Relaxed structures from a DFT study of the gas-phase reaction Ti(N(CH3)2)4 + Si(NH2)4 → Ti(N(CH3)2)3(NH2) + Si(NH2)3(N(CH3)2); second reactant: a molecular model of an amino group, surface modeled: silicon nitride

They can include metastable forms and fragments. Learned potentials proposed many of the starting structures.

The products' complex (8 C, 32 H, 8 N, 1 Si and 1 Ti atoms, singlet), relaxed in ωB97X-D3(BJ):
50
pbc="F F F"
Ti 0.912 0.525 -1.095
C -2.779 0.768 2.312
H -3.659 0.679 2.981
H -2.849 1.748 1.806
H -1.874 0.763 2.934
N -2.725 -0.31 1.337
C -3.933 -0.356 0.526
H -3.882 -1.186 -0.19
H -4.844 -0.49 1.143
H -4.055 0.587 -0.038
C 1.86 3.358 -0.545
H 1.223 4.245 -0.735
H 2.469 3.173 -1.442
H 2.547 3.619 0.284
N 1.071 2.19 -0.23
C 0.225 2.341 0.936
H -0.351 1.419 1.12
H -0.509 3.161 0.815
H 0.817 2.544 1.85
C 1.703 -2.144 -0.292
H 1.389 -2.723 0.598
H 2.663 -2.569 -0.649
H 0.948 -2.307 -1.076
N 1.826 -0.729 0.005
C 2.831 -0.448 1.009
H 2.618 -0.975 1.961
H 2.871 0.631 1.215
H 3.839 -0.773 0.679
C 1.221 1.511 -3.687
H 0.343 2.01 -3.24
H 0.878 0.993 -4.604
H 1.932 2.304 -3.991
N 1.817 0.59 -2.737
C 2.989 -0.096 -3.229
H 3.79 0.618 -3.504
H 3.384 -0.768 -2.454
H 2.761 -0.7 -4.129
N -0.913 -0.017 -1.376
H -1.369 -0.135 -2.271
H -1.608 0.073 -0.639
Si -1.898 -1.78 1.743
N -0.408 -1.269 2.446
H 0.089 -1.965 2.982
H 0.239 -0.789 1.831
N -2.575 -2.83 2.931
H -3.411 -3.349 2.708
H -2.567 -2.556 3.902
N -1.912 -2.698 0.289
H -1.592 -3.654 0.341
H -1.541 -2.236 -0.532

An intermediate (8 C, 32 H, 8 N, 1 Si and 1 Ti atoms, singlet), relaxed in ωB97X-D3(BJ):
50
pbc="F F F"
Ti 0.448 0.081 -0.201
C 2.648 0.04 1.742
H 3.728 -0.137 1.562
H 2.449 1.11 1.6
H 2.457 -0.206 2.809
N 1.826 -0.756 0.853
C 2.133 -2.16 0.989
H 1.457 -2.781 0.386
H 3.168 -2.384 0.663
H 2.041 -2.503 2.04
C 0.334 0.08 -3.132
H -0.606 -0.196 -3.657
H 1.156 -0.049 -3.864
H 0.276 1.146 -2.871
N 0.549 -0.727 -1.948
C 0.724 -2.116 -2.298
H -0.136 -2.508 -2.88
H 0.828 -2.747 -1.406
H 1.631 -2.268 -2.917
C 0.736 3.145 -0.314
H -0.26 3.152 0.151
H 0.669 3.716 -1.263
H 1.423 3.712 0.348
N 1.206 1.801 -0.538
C 2.514 1.768 -1.166
H 2.505 2.273 -2.153
H 2.843 0.73 -1.322
H 3.277 2.276 -0.543
C -1.985 -1.939 -0.374
H -2.154 -1.43 -1.329
H -1.411 -2.854 -0.599
H -2.97 -2.259 0.015
N -1.268 -1.099 0.588
C -1.033 -1.933 1.769
H -1.979 -2.213 2.269
H -0.4 -1.435 2.513
H -0.523 -2.87 1.494
N -1.622 0.976 -0.76
H -1.968 0.382 -1.495
H -1.674 1.942 -1.049
Si -2.063 0.691 0.949
N -0.482 0.975 1.733
H -0.296 1.939 1.969
H -0.141 0.374 2.465
N -2.569 2.412 1.185
H -2.707 2.7 2.147
H -3.389 2.704 0.665
N -3.485 -0.041 1.587
H -4.246 0.516 1.934
H -3.659 -1.029 1.652
